DFT results

## dissociation step *CCCC → *CCC + *C on the (0001) facet of Ru
rev-vdW-DF2 results
remark: not checked against measurements
ΔE_rxn (species adsorbed separately): -0.69 eV

## W(110) (clean surface), reaction Mo(NtBu)2(NMe2)2 → Mo(NtBu)2(NMe2)* + NMe2* (Mo(NtBu)2(NMe2)2 = bis(tert-butylimido)bis(dimethylamido)molybdenum) at a full inhibitor layer of pyridine (bound by pyridine → C5H4N* + ½ H2; 4.7 per nm²), less one molecule per cell,, surface cell area 1.48 nm²
r2SCAN+rVV10 results
remark: not checked against measurements
reaction energy with the products still adsorbed, referenced to the separated reactants: 0.60 eV